First-principles data

When Nb on B's site in cubic BAs in F-43m is calculated with r2SCAN, the distance from the Nb atom to its nearest neighbour, B (charge -2) is 2.11 Å and the displacement of the Nb atom from the lattice site (charge -2) is 2.06 Å.